Task: estimate the DFT (PBEsol) result for Sn3Ge2Si (I-4m2, No. 119).
Answer: VRH shear modulus G 32.60 GPa, VRH-averaged elastic modulus E 81.70 GPa, elastic stiffness c11 102.7 GPa, elastic stiffness c12 23.80 GPa, elastic stiffness c13 39.25 GPa and elastic stiffness c33 86.50 GPa

Q: What does DFT (PBEsol) give for IrIn6 (P4/mmm, No. 123) (+1.5% biaxial strain parallel to (110))?
A: The E_strain is 0.687 meV atom⁻¹ and the direction-averaged in-plane stress σip (positive for tension) is 0.636 GPa.

Task: estimate the HSE06 hybrid DFT result for MnAg2AuS4 (I-42m, No. 121) (-0.5% biaxial strain parallel to (001)).
Answer: computed energy band gap 0.0 eV

Task: estimate the HSE06 hybrid DFT result for MnCr2Se4 (P-1, No. 2) (-2% biaxial strain parallel to (001)).
Answer: net magnetic moment μ 0.0 μB/atom

Task: estimate the r2SCAN meta-GGA result for D019 Fe3Ga (+0.8% biaxial strain parallel to (10-10)).
Answer: mean density of states in a window of roughly ±0.2 eV centred on EF 0.496 states/eV per atom, spin polarization P close to the Fermi level -29.09 %, largest local spin magnetic moment μ_spin 2.675 μB, E_strain -4.804 meV atom⁻¹ and direction-averaged in-plane stress σip (positive for tension) -3.533 GPa
In the lab, unstrained Fe3Ga (Fm-3m) shows an ordered moment of 2.18 μB (for Fe, 298 K, site D).

Task: estimate the r²SCAN+SOC result for BaAg2SiS3Se (P1, No. 1).
Answer: formation energy -1.0 eV per atom

Q: What does r²SCAN+D3(BJ)-ATM give for ordered In0.8Ga0.2P (I-4, No. 82)?
A: The average volume per atom is 24 Å³ per atom.

Q: What does DFT (PBEsol) give for Ca3Sr3As4P2 (P-62m, No. 189)?
A: The mean density of states in a window of roughly ±0.4 eV centred on EF is 0.105 states/eV per atom, the VRH shear modulus G is 28.47 GPa, the VRH-averaged elastic modulus E is 71.30 GPa, the elastic stiffness c11 is 88.94 GPa, the elastic stiffness c12 is 37.26 GPa and the elastic stiffness c13 is 26.61 GPa.

Task: estimate the DFT (PBEsol) result for Sc3As2 (R-3m, No. 166) (remark: without LO-TO splitting).
Answer: highest-frequency Γ mode without LO–TO splitting 263 cm^-1

Task: estimate the PBEsol+SOC result for NaKSe (P4/nmm, No. 129).
Answer: computed direct gap Eg,dir 1.443 eV

Q: What does r2SCAN meta-GGA give for YOsGe3 (I4mm, No. 107)?
A: The lowest optical-branch frequency at the BZ center (negative for an imaginary mode) is 88.18 cm^-1.

Q: What does DD-r²SCANH give for KB2BiO6 (R-3) (on the lattice of KB2SbO6)?
A: The computed energy band gap is 4.8 eV.

Q: What does rVV10 give for ZrTeHCl (R3m, No. 160) (remark: without LO-TO splitting)?
A: The highest-frequency Γ mode without LO–TO splitting is 1092 cm^-1.

Q: What does DFT (PBEsol) give for C15 ZrCo2 (Fd-3m) (-1.6% uniaxial strain along [001])?
A: The mean density of states in a window of roughly ±0.2 eV centred on EF is 1.226 states/eV per atom, the orientationally averaged unscreened plasma frequency is 3.877 eV, the bare in-plane plasma frequency ωp,ab is 3.884 eV, the Drude ħω_p (c-axis component) is 3.865 eV, the product of resistivity and electron mean free path, averaged over directions is 8.277 10⁻¹⁶ Ω m² and the bulk resistivity × MFP, basal plane is 8.246 10⁻¹⁶ Ω m².

Task: estimate the r²SCAN+rVV10 result for ordered PtS1.5Se0.5 (Pm, No. 6) (in the unit cell of Sn2S3Se).
Answer: average distance from each atom to its closest neighbor 2.435 Å and average Pt-site bond length (6 nearest neighbors) 2.452 Å

Q: What does DFT-LDA give for ordered Mg0.8Zn0.2O (I4/m, No. 87) (remark: doubtful: it includes the strain energy of another functional's geometry)?
A: The formation energy is -2.8 eV per atom.

Q: What does DFT (PBEsol) give for cubic MnZrF6 (Fm-3m, No. 225) (-0.5% biaxial strain parallel to (001))?
A: The lowest optical-branch frequency at the BZ center (negative for an imaginary mode) is -33.49 cm^-1.

Q: What does r²SCAN+D3(BJ) give for Ca3Sb2S4Te2 (R-3m, No. 166) (+1.5% biaxial strain parallel to (0001))?
A: The average volume per atom is 27 Å³ per atom.

Task: estimate the DFT (PBEsol) result for YScV2O8 (I-4, No. 82).
Answer: static εr 22

Q: What does PET-OMAD-S (machine-learned potential) give for ordered Mg0.5Zn0.5Te (I-42d, No. 122) (-1% biaxial strain parallel to (110))?
A: The average volume per atom is 30 Å³ per atom.

Task: estimate the optB86b-vdW result for ScMg2 (Cmcm, No. 63).
Answer: computed energy band gap 0.0 eV

Q: What does r²SCAN+D3(BJ) give for K2Bi2O2SSe (P4mm, No. 99)?
A: The density is 6.314 g/cm³, the average distance from each atom to its closest neighbor is 2.665 Å, the lattice constant a is 4.123 Å, the cell parameter along the c axis is 9.888 Å and the average K-site bond length (8 nearest neighbors) is 2.973 Å.

Task: estimate the HSE06 hybrid DFT result for HfZr2As4 (I-42d, No. 122).
Answer: computed energy band gap 0.0 eV

Q: What does r²SCAN+SOC give for LaAuGa2 (R-3m, No. 166)?
A: The mean density of states in a window of roughly ±0.2 eV centred on EF is 0.430 states/eV per atom and the mean magnitude of the group velocity on the Fermi surface is 5.932 10⁵ m/s.